- (010)-oriented RbHg₂InTe₄ surface (I222), 4.4 Å thick: rev-vdW-DF2 ionization potential 5.26 eV